Task: estimate the r²SCAN result for InSnTe$_2$ [No. 123] (under biaxial strain of -1% in the (001) plane).
Answer: lowest q = 0 optical phonon frequency ν$_{opt}$ (minus sign if imaginary) 22.83 cm-1

Task: estimate the LDA result for GdCl3 [P63/m] (-1% uniaxial strain along [0001]).
Answer: magnetization M 1.75 Bohr magnetons per atom
When unstrained GdCl3 (P63/m) is measured, the saturation moment per atom is 1.75 μB.

Q: What does PET-OMat-S+D3(BJ) (machine-learned potential) give for LiSbSe$_2$ [No. 141] (under biaxial strain of -1.5% in the (100) plane)?
A: The average volume per atom is 21.4 Å3/atom.

Task: estimate the GGA-PBEsol result for orthorhombic tridymite (SiO2) [C2221] (+3% uniaxial strain along [010], other dimensions held).
Answer: strain-induced change in total energy 2.740 meV/atom and uniaxial stress (tension positive) 2.190 GPa

Task: estimate the r²SCAN result for Ca$_2$CuO$_2$Cl$_2$ [No. 139] (+3.6% shear deformation between [110] and [001]).
Answer: density of states within about 0.2 eV of the Fermi energy 0.116 states/eV per atom

Q: What does r²SCAN give for an ultrathin sheet of Tl$_2$Se?
A: The average two-dimensional elastic modulus E$_{2D}$ is 11.67 N/m.

Task: estimate the HSE06@PBE result for CdAs [No. 61] (remark: doubtful: the step to a band edge, which was taken from another method's bands, may not hold here).
Answer: computed energy band gap 0.47 eV

Q: What does MACE-MPA-0 (machine-learned potential) give for Zr3Ti4N7 [R3m]?
A: The enthalpy of formation is -1.72 eV per atom.